Simulation summary

DFT (PBEsol) run on monoclinic RbTlIn2Cl4 (space group P2/m, No. 10), +3.6% biaxial strain parallel to (010), zero out-of-plane strain (remark: without LO-TO splitting) finished: highest zone-center phonon frequency = 139 cm-1
rVV10 run on tetragonal WOCl4 (tungsten tetrachloride oxide) (space group I4, No. 79) (remark: without LO-TO splitting) finished: highest zone-center phonon frequency = 770 cm-1